Computed values

| crystal | space group | theory | E_form [eV atom⁻¹] |
|---|---|---|---|
| Ga3PtNb12 | #47 | r2SCAN | -0.31 |
| PbLiRbCl6 | #149 | r2SCAN+rVV10 | -1.50 |
| AlTa5P2 | #140 | r2SCAN | -0.68 |
| TiLuF6 | #71 | r2SCAN+U | -4.00 |
| AuSbTeO6 | P-31c | r2SCAN | -0.87 |
| Ti8Mo2Mn | C2/m | r2SCAN | -0.04 |
| Hg3Na6F14 | #143 | r2SCAN | -2.15 |
| Al2Pd5Y | #139 | r2SCAN | -0.96 |
| Y2PCl2 | #164 | r2SCAN+rVV10 | -2.30 |
| Pt7Ce2Si4 | #62 | r2SCAN | -1.07 |
| NH4MnCl3 | #14 | r2SCAN+U+rVV10 | -1.00 |
| TaNbRhPt | Pmmm | r2SCAN | -0.62 |
| SrAg2ZnSn | Imm2 | r2SCAN | -0.30 |
| NiErGe2 | #71 | r2SCAN | -0.73 |
| Rb2PoBr2Cl4 | #87 | r2SCAN+rVV10 | -1.51 |
| SnFeTl2Cl6 | #2 | r2SCAN+U+rVV10 | -1.16 |
| AgHf | #129 | r2SCAN | -0.11 |
| Ni2HfSnO6 | R3 | r2SCAN+U | -2.21 |
| NbGe | #63 | r2SCAN | -0.38 |
| BiSc2Y2Sb | #107 | r2SCAN+rVV10 | -0.90 |
| Cr2W3VB4 | #38 | r2SCAN | -0.47 |
| Al2Fe3V | #65 | r2SCAN | -0.20 |
| VLi2NaF6 | #146 | r2SCAN+U | -3.16 |
| Al2Ga7Mg2 | #2 | r2SCAN | 0.03 |
| Ag2PdLa | #63 | r2SCAN | -0.47 |
| SnAgSb2Te4 | #10 | r2SCAN+rVV10 | -0.08 |
| Cu3ScLa2Ge4 | #115 | r2SCAN | -0.65 |
| Pt3Ir3Zr2 | #47 | r2SCAN | -0.94 |
| Bi5ZnLa8 | #82 | r2SCAN+rVV10 | -0.96 |
| Sr2SbO2Te2 | #12 | r2SCAN+rVV10 | -1.82 |
| OsO2F3 | #7 | r2SCAN+rVV10 | -1.55 |
| SnIn2Ir | #63 | r2SCAN | -0.17 |